First-principles data

WC run on orthorhombic ordered Hg0.25Zn0.75Se0.25Te0.25S0.5 (Pmm2, No. 25) (remark: doubtful: it includes the strain energy of another functional's geometry) finished: formation energy per atom = -0.51 eV atom⁻¹
N12 run on orthorhombic AgGaSe2 (Amm2, No. 38) finished: formation energy per atom = -0.17 eV atom⁻¹; vs measured: AgGaSe2 (I-42d): formation enthalpy -239.4 kJ/mol (298 K, EMF)
DFT-LDA run on Hf2TiC2 (R-3m) finished: formation energy per atom = -0.79 eV atom⁻¹
BLYP run on tetragonal LaCuAlSi2 (I4mm, No. 107) finished: formation energy per atom = -0.35 eV atom⁻¹
DFT (PBEsol) run on cubic HfRuNiAl (F-43m, No. 216) finished: formation energy per atom = -0.64 eV atom⁻¹
rev-vdW-DF2 run on hexagonal TiWGe (P-62m, No. 189) (remark: doubtful: it includes the strain energy of another functional's geometry) finished: formation energy per atom = -0.26 eV atom⁻¹
r²SCAN+rVV10 run on HfTi3C2As2 (P3m1) (remark: doubtful: it includes the strain energy of another functional's geometry) finished: formation energy per atom = -1.06 eV atom⁻¹
PET-OMAD-S (machine-learned potential) run on rhombohedral In3Al4P7 (R3m, No. 160) finished: formation energy per atom = -0.39 eV atom⁻¹
PET-OMat-S (machine-learned potential) run on cubic NiAu3Al8 (Pm-3m, No. 221) finished: formation energy per atom = -0.45 eV atom⁻¹
SevenNet-l3i5 (machine-learned potential) run on Ti3FeIrGa3 (P-6) finished: formation energy per atom = -0.61 eV atom⁻¹
r2SCAN meta-GGA run on trigonal HfPtSSe3 (P3m1, No. 156) (remark: doubtful: it includes the strain energy of another functional's geometry) finished: formation energy per atom = -1.07 eV atom⁻¹
DFT (PBEsol) run on tetragonal Zr5Ga (P4/mmm, No. 123) finished: formation energy per atom = -0.17 eV atom⁻¹